With BEEF-vdW, we obtain for TaTi2Mo9 (space group Immm, #71) an atomic volume of 16.0 Å³/atom. With optB88-vdW, we obtain for Pd4Al3 (space group Immm, #71) a density of states within about 0.2 eV of the Fermi energy of 0.393 states/eV per atom. Calculations on WNbSiGe (space group Pmm2) with DFT-PBEsol yield an atomic volume of 15.7 Å³/atom. Calculations on Pb2Sn2SeSTe2 (space group Pm, #6) with DFT-HSE06 yield an atomic volume of 30.4 Å³/atom. Calculations on Cs4Ba3SrAs2Sb2 (space group Fmm2, #42) with PET-OMAD-S+D3(BJ) (machine-learned potential) yield a bulk modulus of 16 GPa. With DFT-PBEsol, we obtain for Zr2AlC (space group R-3m, #166) an ab-plane ρ × λ of 13.90 10⁻¹⁶ Ω m² and a ρλ along the c-axis of 49.51 10⁻¹⁶ Ω m². With DFT-PBEsol, we obtain for ordered Sc0.75Ga0.25N (space group I4/mmm, #139) a lowest q = 0 optical phonon frequency ν_opt (minus sign if imaginary) of 102.3 cm^-1. With PBEsol+SOC, we obtain for TaIrCoNi (space group I-4m2, #119) a magnetization M of 0.25 μB per atom. With DFT-r2SCAN, we obtain for NaAg4Cl5 (space group I4/mmm, #139) (uniaxially strained by -0.75% along [001]) a computed minimum direct energy gap of 2.962 eV. With r2SCAN-L, we obtain for BaMgPd2Al2 (space group P-3m1, #164) a computed band-gap energy of 0.00 eV. With DFT-PBEsol, we obtain for Ti3MoRh2 (space group P4/mmm) a density of states within about 0.2 eV of the Fermi energy of 0.692 states/eV per atom, a modulus of rigidity (Hill average) of 58.65 GPa, an isotropic Young's modulus in the Voigt–Reuss–Hill (VRH) scheme of 160.3 GPa, an elastic stiffness constant C11 of 274.3 GPa, an elastic stiffness constant C12 of 197.2 GPa and an elastic stiffness constant C13 of 130.8 GPa. With SOGGA11, we obtain for LiRbNa2S2 (space group P4mm) (remark: without LO-TO splitting) a highest Γ-point phonon frequency of 493 cm^-1.